Simulation summary

| formula | symmetry | case | theory | remark | result |
|---|---|---|---|---|---|
| ScPd4Au5 | P-1 | (001) surface, thickness t = 12.1 Å | N12 | - | WF 4.67 eV |
| HfCrP | Pnma | (001) surface, thickness t = 3.7 Å | DFT-r2SCAN | doubtful: it includes the strain energy of another functional's geometry | surface formation energy 2.35 J/m^2 |
| SrPb3Cu2O4F4 | Amm2 | - | DFT-HSE06 | doubtful: it includes the strain energy of another functional's geometry | heat of formation -1.67 eV atom⁻¹ |
| Rb2NaTlF6 | Fm-3m | point defect Sn_Tl, on 1 of 4 sublattice sites | TM | doubtful: it includes the strain energy of another functional's geometry | substitutional energy -1.93 eV |
| KNiRhCl6 | P312 | neutral Rh interstitial, 27-atom cell | DFT-HSE06 | - | computed largest energy gap near the Fermi level 1.656 eV; computed E_LUMO − E_HOMO 1.656 eV; net magnetic moment of the simulation cell (spin only) 7 Bohr magnetons; largest single-site spin moment (m_max) 1.666 Bohr magnetons |
| Y5Ru2O12 | C2/m | - | SevenNet-l3i5 (machine-learned potential) | - | bulk modulus 159 GPa |
| trirutile-type MgTa2O6 | - | point defect C_O (site 1 of 2), on 1 of 24 sublattice sites | r2SCAN-L | - | net magnetic moment of the simulation cell (spin only) 2 Bohr magnetons; largest single-site spin moment (m_max) 0.736 Bohr magnetons |
| Cu3In | P63/mmc | - | DFT-r2SCAN | - | unit cell dimension a 5.449 angstrom; c 4.317 angstrom; crystallographic density Dx 9.139 g/cm^3; average nearest-neighbor distance ⟨dNN⟩ 2.598 angstrom; shortest nearest-neighbor distance 2.556 angstrom |
| Fe15Ni | Pm-3m | neutral Fe vacancy (site 1 of 4), 32-atom cell | DFT-r2SCAN | doubtful | net magnetic moment of the simulation cell (spin only) 79.72 Bohr magnetons |
| Zn2OS | I-42d | (110) surface, 5.2 Å film | DFT-PBEsol | - | electron affinity 4.08 eV |
| MnCuGa | P63/mmc | - | DFT-HSE06 | - | DOS within ~0.2 eV of EF 0.314 states/eV per atom; spin polarization near the Fermi level -39.49 %; largest single-site spin moment (m_max) 4.184 Bohr magnetons |
| Ti2RuNiBi2 | I-42d | - | DFT-r2SCAN | - | average volume per atom 19.4 A^3/atom |
| Ca2Pd6Ga | C2/m | point defect Zn_Pd (11-fold site), on 1 of 24 sublattice sites | r2SCAN+SOC | doubtful: it includes the strain energy of another functional's geometry | substitutional energy -0.17 eV |
| Ta2Nb | P-3m1 | - | DFT-PBEsol | - | lowest optical phonon frequency at Γ (imaginary shown as negative) 97.35 cm-1; reflectance at 589 nm 47.92 %; k (589 nm) 2.608; optical constant n at 193 nm 1.087; k (193 nm) 2.872 |
| Zr3NbN4 | R-3m | point defect Mo_Nb, on 1 of 4 sublattice sites | r2SCAN+SOC | - | substitutional energy 1.73 eV |
| TaNb2C3 | C2/m | point defect O_C (site 1 of 2), on 1 of 18 sublattice sites | DFT-HSE06 | - | DOS within ~0.4 eV of EF 0.268 states/eV per atom |
| Mg2FeTaO6 | R3 | - | DFT-HSE06 | not the ground state | computed largest energy gap near the Fermi level 3.776 eV; computed E_LUMO − E_HOMO 3.776 eV; largest single-site spin moment (m_max) 4.121 Bohr magnetons |
| La2RuIrP2O2 | P-4m2 | neutral point defect N_i, cell size N_atoms = 32 | DFT-r2SCAN | - | largest displacement magnitude among host-lattice atoms 0.158 angstrom |
| BaRhCu2 | R3m | (11-20) surface, 8.6 Å film | DFT-HSE06 | - | WF 2.87 eV |
| La2Fe2GeSi | P4mm | - | DFT-r2SCAN | - | DOS within ~0.4 eV of EF 0.820 states/eV per atom |
| WSnS2Te2 | Cm | sheet, 3 layers | DFT-HSE06 | - | DOS within ~0.2 eV of EF 0.274 states/eV per atom |
| La2RhPt3Si4 | P-4m2 | Ni substituting for Si (site 3 of 3), 25% Ni | vdW-DF3-opt1 | doubtful: the average over energy may be far from the value at the Fermi level itself, and can even change the other way | DOS within ~0.4 eV of EF 0.580 states/eV per atom |
| K3RbGe2I8 | Amm2 | - | DFT-r2SCAN | - | average volume per atom 44.0 A^3/atom |
| Ta2VMo3 | P4/mmm | (101) surface, thickness t = 11.9 Å | HSEsol | - | WF 3.79 eV |
| Y4SeS3Te2 | C2 | - | DFT-PBEsol | - | heat of formation -1.86 eV atom⁻¹ |
| Sr2MnSi2O7 | P-421m | neutral Si vacancy, 48-atom cell, from the pure elements | DFT-PBEsol | - | E_f 8.09 eV |
| CsNaTiO3 | Cmcm | point defect P_O (6-fold site), on 1 of 18 sublattice sites | DFT-PBEsol | doubtful: it relaxed to a cell whose proportions differ from the given one's by over 8% | net magnetic moment of the simulation cell (spin only) 1 Bohr magnetons; largest single-site spin moment (m_max) 0.431 Bohr magnetons |
| Mg3In2Ge3N8 | P-4 | point defect Al_Ge (site 2 of 2), on 1 of 6 sublattice sites | rev-vdW-DF2 | doubtful | net magnetic moment of the simulation cell (spin only) 0.438 Bohr magnetons; largest single-site spin moment (m_max) 0.073 Bohr magnetons |
| TaMo3ReS10 | - | point defect W_Mo (site 3 of 3) in a sheet, on 1 of 6 sublattice sites | DFT-PBEsol | - | ionization potential 5.29 eV |
| Ti3VC2P2 | P3m1 | (11-20) surface, thickness t = 4.7 Å | WC | - | WF 4.09 eV |
| La3Pt2Ge4 | C2/m | Lu substituting for La (site 2 of 2), 11.1% Lu | r2SCAN+SOC | - | DOS within ~0.4 eV of EF 0.469 states/eV per atom |
| Ga3Al4As7 | Cm | neutral point defect V_As (site 6 of 7), supercell size: 28 atoms, reference: pure elements | DFT-PBEsol | - | E_f 3.54 eV |